DFT results

Compound	Case	Functional	Remark	Result
hydroxyl-terminated monoclinic HfO<sub>2</sub>(-111) with 2.3 terminal and 2.3 bridged OH per nm²	band of the bend of OH bonded to two Hf (the 3rd highest in wavenumber of 4 such; one mode per cell) at the reacting site after the step O-H* + SiMe3(NMe2) → O-SiMe3* + HNMe2, 1.3 nm² cell	rev-vdW-DF2	not checked against measurements; the product may have lower forms	surface-normal component of the infrared intensity per cell 2.3 km/mol
SiO<sub>2</sub> (amorphous, surface OH: 4.1 nm⁻²)	band of the antisymmetric deformation of CH3 bonded to Si (4 modes per cell) at the reacting site after the step O-H* + SiMe3(NMe2) → O-SiMe2(NMe2)* + CH4, 1.5 nm² cell	GGA-PBEsol	not checked against measurements; one small patch, and a learned potential made the glass; the product may have lower forms; rough, from few k-points	IR intensity per cell summed over both in-plane directions 29 km/mol
hydroxylated α-Al<sub>2</sub>O<sub>3</sub>(0001) slab bearing 15.3 bridging OH per square nanometer of surface	band of the antisymmetric C-H stretch of CH3 bonded to Si (6 modes per cell) at the reacting site after the step O-H* + SiMe3Cl → O-SiMe3* + HCl, 1.4 nm² cell	HSE06-D3(BJ)	not checked against measurements; the product may have lower forms	surface-normal component of the infrared intensity per cell 23 km/mol
otherwise H-passivated (110) surface of Si	band of the Ge-H stretch of GeH bonded to Ge and two Si (one mode per cell) at the reacting site after the step Si2H6(g) → Si2H5* + H* (at two bonded surface atoms (bare Ge and bare Ge)), 1.3 nm² cell	r²SCAN+rVV10	not checked against measurements; this method's intensities are noisy on Si and Ge, and weak ones by twofold or more; the product may have lower forms	surface-normal component of the infrared intensity per cell 11 km/mol
β-Si<sub>3</sub>N<sub>4</sub>(0001) covered with NH<sub>2</sub> (6.0 nm⁻²) and NH (6.0 nm⁻²)	band of the symmetric C-H stretch of CH2 bonded to C and Si (one mode per cell) at the reacting site after the step N-H* + Si(nPr)Cl3 → N-Si(nPr)Cl2* + HCl, 1.5 nm² cell	r²SCAN+rVV10	not checked against measurements; the product may have lower forms	surface-normal component of the infrared intensity per cell 0.1 km/mol
2×1-reconstructed (100) face of germanium with one hydrogen atom chemisorbed on every dimer atom	band of the torsion of CH3 bonded to N (mixed with the skeletal bend at Hf bonded to Ge and three N; 3 modes per cell) at the reacting site after the step Ge-H* + Hf(NMe2)4 → Ge-Hf(NMe2)3* + HNMe2, 1.3 nm² cell	r²SCAN+rVV10	not checked against measurements; this method's intensities are noisy on Si and Ge, and weak ones by twofold or more; the product may have lower forms	surface-normal component of the infrared intensity per cell 16 km/mol
bare (0001)-oriented Ru	band of the symmetric C-H stretch of CH3 bonded to Si (one mode per cell) at the reacting site before the step Cl* + SiMe3* → SiMe3Cl (earlier: SiMe3Cl dissociates at its bond to Cl), 1.0 nm² cell	rev-vdW-DF2	not checked against measurements	surface-normal component of the infrared intensity per cell 10 km/mol
fluorinated wurtzite ZnO(0001), with 5.6 bridging F per nm²	band of the symmetric Zn-F stretch of F bonded to three Zn (mixed with the motion of the slab's own bonds; 6 modes per cell), 1.1 nm² cell	rev-vdW-DF2	not checked against measurements; the slab has an unscreened polarization field; less sure, as it couples to atoms that were held	surface-normal component of the infrared intensity per cell 84 km/mol
clean Si0.75Ge0.25(001)-2×1	band of the scissor of SiH2 bonded to two Si (mixed with the scissor of SiH2 bonded to Si; one mode per cell) at the reacting site after the step Si2H6(g) → Si2H5* + H* (at the two atoms of one dimer (bare Si and bare Si)), 2.4 nm² cell	rev-vdW-DF2	not checked against measurements; the product may have lower forms	surface-normal component of the infrared intensity per cell 42 km/mol
diamond(100)-(2×1), with one H on each dimer atom	band of the bend of CH bonded to three C (the higher in wavenumber of 2 such; 24 modes per cell), 1.0 nm² cell	rev-vdW-DF2	not checked against measurements	surface-normal component of the infrared intensity per cell 0.0 km/mol
clean GaN(10-10)	band of the antisymmetric Ga-N stretch of NH bonded to three Ga (mixed with the skeletal bend at NH bonded to three Ga; 2 modes per cell) at the reacting site after the step H2O(g) → OH* + H* (at two bonded surface atoms (bare Ga and bare N)), 1.3 nm² cell	GGA-PBEsol	not checked against measurements; the product may have lower forms; less sure, as it couples to atoms that were held; rough, from few k-points	IR intensity per cell summed over both in-plane directions 580 km/mol
H-passivated Si<sub>0.5</sub>Ge<sub>0.5</sub>(100)-2×1 surface with one H atom per dimer atom	band of the rock of CH3 bonded to N (mixed with the antisymmetric deformation of CH3 bonded to N; the highest in wavenumber of 3 such; 3 modes per cell) at the reacting site after the step Si-H* + Hf(NMe2)4 → Si-Hf(NMe2)3* + HNMe2, 1.2 nm² cell	rev-vdW-DF2	not checked against measurements; one random arrangement of the alloy; the product may have lower forms	surface-normal component of the infrared intensity per cell 11 km/mol
AlN(10-10), with one NH2 on each top Al and one H on each top N	band of the rock of NH2 bonded to Al (3 modes per cell) at the reacting site after the step N-H* + MoO2Cl2 → N-MoO2Cl* + HCl, 0.9 nm² cell	rev-vdW-DF2	not checked against measurements; the product may have lower forms; less sure, as it couples to atoms that were held	surface-normal component of the infrared intensity per cell 1.0 km/mol